{"formula": "bilayer of GaSe-type GaInS2 (S-In-Ga-S from the bottom) on GaSe-type GaInS2 (S-Ga-In-S from the bottom) sliding from AbbA BccB to AbbA CaaC stacking", "case": "stacking notation starts at the bottom, capitals mark anions", "xc": "rev-vdW-DF2", "remark": "not checked against measurements", "energy of a shear domain wall (Frenkel-Kontorova model) [eV/nm]": 0.640, "energy of a tensile domain wall (Frenkel-Kontorova model) [eV/nm]": 1.050, "width of a tensile domain wall (Frenkel-Kontorova model) [nm]": 6.34}